Calculated properties

Calculations on cubic I6K2Ru in Fm-3m with MACE-MPA-0 (machine-learned potential) yield a formation energy of -0.83 eV/atom.